First-principles data

Q: What does r2SCAN+U give for orthorhombic MnTaV₂O₈ in Cmmm?
A: The absolute value of the spin moment μ_S at the Mn site (SOC included) is 3.42 μB, the absolute value of the spin moment μ_S at the V site (SOC included) is 0.89 μB and the total spin magnetic moment with spin-orbit coupling is 6.00 μB per formula unit.

Task: estimate the r²SCAN result for Ag2Au8In3 in C2/m.
Answer: Fermi-level density of states 0.33 per eV per atom

Task: estimate the r2SCAN+U result for alpha-PbO2-type MnF₂.
Answer: Néel temperature 61 K, MFA critical temperature T_c 79 K, T_CW -68 K, energy width of the spin-wave spectrum 8.7 meV and largest spin-wave velocity 2.9 km/s
Experiment gives MnF2 (P42/mnm) a Curie-Weiss temperature of -80 K. Experiment gives MnF2 (rutile, P42/mnm) a Néel temperature of 68 K.

Q: What does r2SCAN+U give for Ba3CoTa2O9 in P-3m1?
A: The average cobalt spin moment with its induced spin polarisation included is 3 μB.

Q: What does r²SCAN give for CaSeO4 in I41/a?
A: The mean net atomic charge of Ca from Bader analysis is 1.69 e, the mean net atomic charge of Se from Bader analysis is 3.02 e and the mean net atomic charge of O from Bader analysis is -1.18 e.

Q: What does r²SCAN give for hexagonal PtAl₆Si₂ in P6̄2m?
A: The absorptive part of the interband relative permittivity at 3 eV is 26 and the absorptive part of the interband relative permittivity at 5 eV is 5.6.

Q: What does HSE give for tetragonal CsKPbCl₄ in I4mm?
A: The theoretical bandgap energy is 3.46 eV.

Task: estimate the r2SCAN+U result for triclinic Cd₂Cr₂O₇ in P1̄.
Answer: net magnetization 0.17 T

Task: estimate the r²SCAN result for Chevrel phase InMo₆S₈.
Answer: average Bader volume of In 19.7 Å3, average Bader volume of Mo 13.2 Å3 and average Bader volume of S 22.5 Å3

Task: estimate the r²SCAN result for cubic FePtAl₂ in Fm3̄m.
Answer: absolute value of the spin moment μ_S at the Fe site (SOC included) 1.77 μB

Task: estimate the HSE result for rhombohedral BaSrAsCl in R3m.
Answer: theoretical lowest direct bandgap 1.95 eV and theoretical E_g (with SOC) 1.78 eV

Task: estimate the HSE result for Mn3Te8 in R-3.
Answer: theoretical bandgap energy 0.00 eV